First-principles data

With r²SCAN with the coupling to phonons, we obtain for monoclinic La12Co5Ru (space group C2/m) a r2SCAN Sommerfeld coefficient of 103.03 mJ/(mol K²). With r²SCAN with the coupling to phonons, we obtain for orthorhombic Zr4ZnGa3 (space group Pmm2) a r2SCAN Sommerfeld coefficient of 15.86 mJ/(mol K²). With r²SCAN with the coupling to phonons, we obtain for hexagonal Sc2Ru12P7 (space group P-6) a r2SCAN Sommerfeld coefficient of 37.32 mJ/(mol K²). Calculations on orthorhombic TiNbB2 (space group Amm2) with r²SCAN with the coupling to phonons yield a r2SCAN Sommerfeld coefficient of 5.07 mJ/(mol K²).